Calculated properties

Q: What does DFT (r2SCAN) give for CsTi$_2$Cu$_2$As$_4$ in C222?
A: The volume per atom is 28.8 A^3/atom.

Q: What does DFT (r2SCAN) give for ordered Rb$_{0.75}$Na$_{0.25}$F in R$\bar{3}$m?
A: The volume per atom is 19.5 A^3/atom.

Task: estimate the DFT (r2SCAN) result for ZrAl3SiC4 in P3m1.
Answer: volume per atom 11.4 A^3/atom

Q: What does optB86b-vdW give for RbPd$_2$Se$_3$ in P$\bar{3}$m1?
A: The volume per atom is 26.6 A^3/atom.

Q: What does r2SCAN+rVV10 give for BaSrCa2Te4 in P63/mmc?
A: The volume per atom is 35.8 A^3/atom.

Task: estimate the DFT (r2SCAN) result for Zn$_2$GaTaN$_4$ in I$\bar{4}$2m.
Answer: volume per atom 12.2 A^3/atom

Q: What does DFT (r2SCAN) give for Nb$_4$W$_5$Sn in P4/mmm (no spin)?
A: The volume per atom is 17.1 A^3/atom.

Task: estimate the r2SCAN+rVV10 result for CsS$_2$O$_3$ in C2.
Answer: volume per atom 21.8 A^3/atom